Computed values

Crystal; Space group; System; Theory; Remark; Zirconium-91 principal hyperfine coupling (smallest in magnitude) [MHz]; Intermediate-magnitude principal value of the ⁹¹Zr hyperfine tensor [MHz]; ⁹¹Zr hyperfine interaction tensor eigenvalue of greatest magnitude [MHz]
monoclinic ZrO2; P21/c; N on O's site next to Sc on Zr's site, charge -1, spin 1/2, on the O site with 4 Zr at a mean 2.21 Å, about C1 symmetry, nucleus: Zr with 6 O at 2.09 to 2.25 Å and 1 N at 2.21 Å, 2.21 Å from the atom with the most spin; HSE; "this charge is never the stable one; the isotropic part is numerically unsure by about 3 MHz; the isotropic part lacks core polarization"; 9.67; 10.2; 12.1
ZrHfO4; Pc; Al–W complex (Al_{Hf}–W_{Hf}), polar orthorhombic phase, Hf and Zr in alternate (001) planes, charge 0, spin 1/2, about C1 symmetry, nucleus: Zr with 7 O at 2.01 to 2.35 Å, 3.46 Å from the atom with the most spin; HSE; "hardly checked against measurements for such a metal; the isotropic part is numerically unsure by about 3 MHz; the isotropic part lacks core polarization"; -9.71; -10.6; -11.4